Computed values

wurtzite GaN, Ca–Sc complex (Ca$_{Ga}$–Sc$_{Ga}$), charge 0, spin 1/2, about C1 symmetry, nucleus: Ca with 4 N at 2.19 to 2.25 Å, part of the defect, 2.25 Å from the atom with the most spin
functional: DD-PBE0 on HSE06 geometries
calcium-43 NQCC: -3.25 MHz
N↑ − N↓ in the atom's Voronoi cell: 0.041 electrons

α-Al2O3 (R-3c), Ca on Al's site next to La on Al's site, charge 0, spin 1/2, about C1 symmetry, nucleus: Ca with 6 O at 2.03 to 2.47 Å, part of the defect, 2.47 Å from the atom with the most spin
functional: DD-PBE0 on HSE06 geometries
calcium-43 NQCC: -6.16 MHz
N↑ − N↓ in the atom's Voronoi cell: -0.005 electrons